half-Heusler MnCoSb: calculated and measured properties

Net moment: calculated: r2SCAN+rVV10 1.037 μB/atom; optB86b-vdW 1 μB/atom; GGA-PBE 1.001 μB/atom; GGA-PBEsol 1.009 μB/atom; r²SCAN 1.019 μB/atom; revPBE 1.004 μB/atom; DFT-LDA 0.946 μB/atom | expt.: 1.33 μB (saturation moment per atom, C1b)
Lattice constant a: calculated: GGA-PBEsol 5.728 Å; GGA-PBE 5.819 Å | expt.: 5.9 Å (cubic fluorite-like); 5.89 Å (C1); 5.87 Å (half-Heusler)